Crystal & Space group & System & Theory & Remark & Result \\
\hline
(1̄11) HfF₄ & - & reaction Hf* + 4 F* + 2 SiCl4(g) → Hf vacancy + HfF2Cl2(g) + 2 SiFCl3(g) at a top Hf atom (originally bonded to 6 F), 1.78 nm^2 surface supercell & ωB97M-V//r2SCAN+rVV10 & r2SCAN+rVV10 missed its lab check on which materials etch & overall reaction energy per atom removed 2.27 eV \\
amorphous In-Ga-Zn oxide (In:Ga:Zn = 2:1:3) & - & Zn atom (bonded to 4 O; 2.24 Å from the defect) at an O vacancy (charge +2; the missing O was bonded to 1 Ga and 3 Zn; nearest metals Zn at 2.2 Å, Ga at 2.2 Å, Zn at 2.2 Å, Zn at 2.6 Å and Ga at 3.2 Å) & LAK on r2SCAN geometries & such values missed their lab check; a learned potential made the glass; includes a lasting rearrangement of the glass & quadrupole coupling C_Q of ⁶⁷Zn 48.7 MHz \\
Ru replacing Si at the coherent interface between C54-TiSi₂(001) and O-terminated α-quartz SiO₂(0001) & - & on Si site 1.3 Å from the interface plane, solute coverage 1 atom/0.59 nm², coincidence of 1:1 surface cells, twist angle 0.1°, in-plane strain in SiO₂ of -2.9% and -3.4%, axes ordered a < b < c & DFT-r2SCAN & not checked against measurements; an idealized interface, with no sites tried inside the SiO2 & segregation energy from a substitutional site in bulk TiSi2 (negative if bound) -1.78 eV \\
the reaction Al(CH3CH(CH2)CH3)3* → Al(CH3CH(CH2)CH3)2* + CH3CH(CH2)CH3* on Al-terminated RuAl(100) precovered with 1.9 acac per nm² & - & 1.61 nm² cell, acac: acetylacetonate & r2SCAN+rVV10//rev-vdW-DF2 & the same calculation in rev-vdW-DF2 missed its lab check on clean surfaces' barriers; the barrier may be too high, as the path starts above the reactants' lowest state; any barrier to entering the layer is left out; only an estimate, as no saddle converged & energy of the transition state relative to the gas-phase reactant -0.82 eV \\
GaAs(110) whose top Ga and As atoms carry one OH and one H respectively & - & etch step *AsH + HI(g) → I (on 1 Ga) + *AsH-H (HI splitting its H-I bond), 1.35 nm^2 surface supercell & r2SCAN+rVV10 & the surface is metastable, as it has a lower form & length of the new As-H bond in the product 1.50 Å \\
S at the (20-21)[1-210] symmetric tilt grain boundary in hcp Ru & - & substituting for Ru 2.2 Å from the boundary plane, one solute atom per 0.72 nm² & DFT-r2SCAN & this method missed its lab check & segregation energy from a substitutional site in bulk Ru (negative if bound) -0.39 eV \\
perovskite-phase SrZrO₃ with 1 nitrogen and 1 fluorine co-substituted for oxygen in every 8 formula units & - & space group P1, fully optimized lattice, most stable atomic arrangement found & r2SCAN+rVV10 & not checked against measurements & share of O in the conduction band edge 0.06 \\
amorphous indium gallium zinc oxide with an atomic ratio of In:Ga:Zn = 1:3:2 & - & Ga atom (bonded to 5 O; to 4 O without the defect; 3.49 Å from the defect) at an O vacancy (charge +2; the missing O was bonded to 2 Ga and 1 Zn; nearest metals Ga at 1.9 Å, Zn at 2.6 Å, Ga at 2.6 Å, Ga at 3.3 Å and Zn at 3.4 Å) & HSE06 on r2SCAN geometries & such values missed their lab check; a learned potential made the glass & quadrupole coupling C_Q of ⁷¹Ga -8.9 MHz \\
silicon & - & (Zn_Si–Te_Si) defect complex, charge +1, spin 1/2, about Cs symmetry, nucleus: Zn with 3 Si at 2.32 to 2.39 Å and 1 Te at 2.69 Å, part of the defect, 2.39 Å from the atom with the most spin & r2SCAN on HSE06 geometries & probably depends on the cell's size & net spin on the atom (in its Voronoi cell) 0.087 electrons \\
a-InZnO (In:Zn = 1:3) & - & O atom (bonded to 1 In and 3 Zn; 3.42 Å from the defect) at an O vacancy with one H 3.4 Å away (charge -1; as H on metal; the missing O was bonded to 4 Zn; the metals nearest to the vacant site are In at 1.8 Å, Zn at 1.9 Å, Zn at 1.9 Å, Zn at 2.7 Å and Zn at 3.1 Å) & HSE06 on r2SCAN geometries & such values missed their lab check; a learned potential made the glass; it may ionize in a larger cell; metals trap two of the electrons, and in HSE06 such forms are almost never as stable as charge +1 & quadrupole coupling C_Q of ¹⁷O -1.94 MHz \\
aluminum fluoride & - & PKA on the Al sublattice, α-AlF₃, CN = 6 (F), 176 atoms, 0 K, knock-on along the Miller–Bravais direction [1 -0.81 -0.19 0.09], 38° from the closest bond, miss distance 1.0 Å to the F atom 3.4 Å in front, one MD run with 42.8 eV PKA energy & r2SCAN molecular dynamics & - & potential energy over the perfect crystal's (at 404.63 fs) 13.17 eV \\
ordered Mg₀.₅Zn₀.₅Se & P4̄m2 & Na_Mg center, ordered alloy & DFT-HSE06 & the host's gap may be too narrow; not checked against measurements & transition level above valence band (+1/-1) 0.50 eV; transition level below conduction band (+1/-1) 2.44 eV \\
N on O's site near the interface of SiO2 on Si3N4 & - & 0.3 Å into the amorphous Si3N4 from interface 2, at a site bonded to 2 Si & DFT-HSE06 & one site in one model & net spin moment (charge state 0) 1 μB; length of the N atom's shortest bond, to Si (charge state 0) 1.687 Å; intrinsic atomic orbital (IAO) charge of the N atom (charge state 0) -0.83 e; largest Hirshfeld spin of one atom, on N (charge state 0) 0.69 μB \\
clean a-Al₂O₃ slab & - & surface Al atom (bonded to 3 O, and to F of the adsorbate; 0.2 Å below the adsorbate-free surface's top heavy atom) beside intact adsorbed WF6, coverage = 0.90/nm2 & r2SCAN ΔSCF on r2SCAN+rVV10 geometries & its lab check passed, but had no case like this; one small patch, and a learned potential made the glass; partly dissociated, with a bond stretched by over 18%; at best metastable, as a reacted form is lower & core-level Al 2p3/2 binding-energy shift (relative to the substrate's own line) 0.42 eV; initial-state part of the Al 2p3/2 shift (relative to the substrate's own line) 0.04 eV; final-state (screening) part of the Al 2p3/2 shift (relative to the substrate's own line) 0.38 eV \\
gas-phase silylation reaction SnCl₂ + Si₂Cl₆ → Sn(SiCl₃)Cl + SiCl₄ & - & - & CCSD(T)//ωB97X-D3(BJ) & not checked against measurements & reaction enthalpy at 298 K 35.0 kJ/mol \\
monoclinic gallium oxide & - & (Zr_Ga–Li_Ga) defect complex, defect charge -1, Ga site with CN = 6, host d(Ga–O) = 1.94–2.07 Å & DFT-r2SCAN & - & Bader charge of Ga (one atom 2.8 Å from the defect's centre) 2.00 e; Bader charge of O (one atom 3.3 Å from the defect's centre) -1.31 e; Bader charge of O (one atom 3.4 Å from the defect's centre) -1.31 e; Bader charge of O (one atom 3.5 Å from the defect's centre) -1.32 e; Bader charge of O (one atom 3.6 Å from the defect's centre) -1.34 e; Bader charge of Ga (one atom 4.0 Å from the defect's centre) 2.00 e \\